When GeSiCSn (P3m1) is calculated with rSCAN (remark: doubtful: it includes the strain energy of another functional's geometry), the ΔEf is 0.37 eV atom⁻¹.
When ScAlP2 (scandium aluminum phosphide) (P3m1) is calculated with DFT (PBE), the ΔEf is -0.74 eV atom⁻¹.
We ran PBE+D3(BJ) on Ca6N2PSb (P4/mmm) (remark: doubtful: it includes the strain energy of another functional's geometry) and found that its ΔEf is -1.18 eV atom⁻¹.
We ran DFT (LDA) on ordered AgGa0.5Al0.5S2 (Ama2) (remark: doubtful: it includes the strain energy of another functional's geometry) and found that its ΔEf is -0.65 eV atom⁻¹.
When TaMoSi2 (R-3m) is calculated with DFT (PBE), the ΔEf is 0.11 eV atom⁻¹.
We ran SCAN on AsNbO4 (Pnna) (remark: doubtful: it includes the strain energy of another functional's geometry) and found that its ΔEf is -2.25 eV atom⁻¹.
We ran TPSS on Ta2NbSi6 (tantalum niobium silicide) (C222) (remark: doubtful: it includes the strain energy of another functional's geometry) and found that its ΔEf is -0.57 eV atom⁻¹.
When ordered ZrW0.5Mo0.5N2 (Cm) is calculated with r2SCAN+rVV10 (remark: doubtful: it includes the strain energy of another functional's geometry), the ΔEf is -1.08 eV atom⁻¹.